According to r²SCAN, InAl4AsSb4 (11-20) [R3m, rhombohedral] (thickness t = 8.7 Å) has an E_vac − E_CBM of 4.01 eV.
According to HISS, cobalt at the nickel position (site 1 of 2) in CaNi4O8 [R-3m, rhombohedral] (on 1 of 8 sublattice sites) has a M_tot per cell of 3 μ_B and a maximum local spin moment of 1.744 μ_B.